Calculated properties

C18H10O4 (P-1) by rVV10 => heat of formation -0.3 eV atom⁻¹
ZrCu2Pb (P63/mmc) by HSE (remark: doubtful: it includes the strain energy of another functional's geometry) => heat of formation -0.1 eV atom⁻¹
InSbTe2 (Fd-3m) by r²SCAN => heat of formation -0.2 eV atom⁻¹
Cd2SnGeP4 (Ama2) by MACE-MPA-0 (machine-learned potential) => heat of formation 0.0 eV atom⁻¹
Sr2NiI (P21/m) by r²SCAN (remark: doubtful: it includes the strain energy of another functional's geometry) => heat of formation -0.8 eV atom⁻¹
Ti6NbAl5 (P2/m) by r2SCAN-L (remark: doubtful: it includes the strain energy of another functional's geometry) => heat of formation -0.4 eV atom⁻¹
CuIn3P2Te2 (P-4m2) by HSE => heat of formation -0.4 eV atom⁻¹
CsNa4LiBi2 (P3m1) by MACE-MPA-0 (machine-learned potential) => heat of formation -0.4 eV atom⁻¹
Zn4PbTe5 (R-3m) by GGA-PBEsol => heat of formation -0.2 eV atom⁻¹
InYTe2 (P4/mmm) by SevenNet-0 (machine-learned potential) => heat of formation -0.9 eV atom⁻¹
Sr2LaRuO6 (P4/mmm) by GGA-PBEsol => heat of formation -2.1 eV atom⁻¹
Cs3K2AuBi2 (R-3m) by HSE => heat of formation -0.5 eV atom⁻¹
CdSbSe2I (C2/m) by r²SCAN => heat of formation -0.6 eV atom⁻¹
V5WRu4 (P4/mmm) by rev-vdW-DF2 => heat of formation -0.2 eV atom⁻¹
GaAl2Bi3 (P3m1) by WC => heat of formation 0.1 eV atom⁻¹
Y4SeTe5 (C2/m) by MACE-MPA-0 (machine-learned potential) => heat of formation -1.5 eV atom⁻¹
Ca2Zn4AlSi3 (C222) by HSE => heat of formation -0.2 eV atom⁻¹
HfCrIr6 (P4/mmm) by LDA => heat of formation -0.5 eV atom⁻¹
AlGa3P2As2 (R3m) by r2SCAN+D3(BJ) (remark: doubtful: it includes the strain energy of another functional's geometry) => heat of formation -0.5 eV atom⁻¹
Zr6SiP2 (P-62m) by GGA-PBEsol => heat of formation -1.0 eV atom⁻¹
PdAg2O (Cmcm) by r²SCAN => heat of formation -0.2 eV atom⁻¹
La2Ni3ZnSb4 (P-4m2) by GGA-PBEsol => heat of formation -0.7 eV atom⁻¹
Ir2Cu2Al3 (I4mm) by MS-B86bl (remark: doubtful: it includes the strain energy of another functional's geometry) => heat of formation -0.6 eV atom⁻¹
Ni3AuInBi (P-6m2) by OFR2 (remark: doubtful: it includes the strain energy of another functional's geometry) => heat of formation 0.3 eV atom⁻¹